DFT results

Q: What does r2SCAN give for Co3IrSb4P4 [P1] (remark: doubtful: the gap is so narrow that the bands may be inverted)?
A: The hole effective mass (harmonic mean over directions) is 0.380 mₑ.

Q: What does PBEsol give for ZnCd2MgS4 [#160]?
A: The hole effective mass (harmonic mean over directions) is 0.425 mₑ, the polycrystalline shear modulus in the Voigt-Reuss-Hill approximation is 19.85 GPa, the polycrystalline Young's modulus (Hill) is 53.90 GPa, the elastic stiffness constant C11 is 93.41 GPa and the elastic stiffness constant C12 is 47.39 GPa.

Q: What does PBEsol give for RbKMg2BiSb [Imm2] (remark: doubtful)?
A: The hole effective mass (harmonic mean over directions) is 0.454 mₑ.

Task: estimate the vdW-DF2 result for Y2CI2 [#166].
Answer: hole effective mass (harmonic mean over directions) 0.461 mₑ

Q: What does r2SCAN give for GaAl5AsP5 [#146]?
A: The hole effective mass (harmonic mean over directions) is 0.425 mₑ, the median optical transition energy E_med is 5.160 eV and the E_mix (ref. Ga6AsP5 and Al6AsP5, both R3) is 3.526 meV/atom.

Q: What does PBEsol give for PbGe4O9 [#188]?
A: The hole effective mass (harmonic mean over directions) is 3.299 mₑ.

Task: estimate the PBEsol result for YSr2SbO6 [#148] (remark: doubtful).
Answer: hole effective mass (harmonic mean over directions) 3.542 mₑ

Task: estimate the MGGAC result for AlCs2H3F2 [#38] (remark: doubtful).
Answer: hole effective mass (harmonic mean over directions) 4.692 mₑ

Task: estimate the r2SCAN result for NbTaY6O14 [#5].
Answer: hole effective mass (harmonic mean over directions) 1.850 mₑ, polycrystalline shear modulus in the Voigt-Reuss-Hill approximation 84.93 GPa, polycrystalline Young's modulus (Hill) 213.6 GPa, E_mix (ref. Y3TaO7 and Y3NbO7, both C2221) -0.001 meV/atom, Hill-averaged Poisson ratio 0.258 and isotropic aggregate V_P 6.671 km s⁻¹

Q: What does r2SCAN give for YLuO4 [#8] (remark: doubtful)?
A: The hole effective mass (harmonic mean over directions) is 2.096 mₑ.

Task: estimate the PBEsol result for ordered AlP0.6As0.4 [#5].
Answer: hole effective mass (harmonic mean over directions) 0.302 mₑ, polycrystalline shear modulus in the Voigt-Reuss-Hill approximation 42.95 GPa, polycrystalline Young's modulus (Hill) 109.5 GPa, Hill-averaged Poisson ratio 0.275 and Vickers hardness predicted by an empirical model 6.485 GPa

Q: What does LDA give for GaZnCuS3 [#8]?
A: The hole effective mass (harmonic mean over directions) is 0.362 mₑ.

Task: estimate the MS-PBEl result for TiHfSr2Ba2S8 [#38] (remark: doubtful).
Answer: hole effective mass (harmonic mean over directions) 0.917 mₑ

Q: What does mTASK give for Be2MgHg2Se3Te2 [#8]?
A: The hole effective mass (harmonic mean over directions) is 0.488 mₑ and the median optical transition energy E_med is 6.234 eV.

Task: estimate the vdW-DF-cx result for RbCsH2Br2Cl2 [#5] (remark: doubtful).
Answer: hole effective mass (harmonic mean over directions) 1.394 mₑ

Q: What does GLLB-SC give for BaSeS [Cmcm]?
A: The hole effective mass (harmonic mean over directions) is 0.763 mₑ.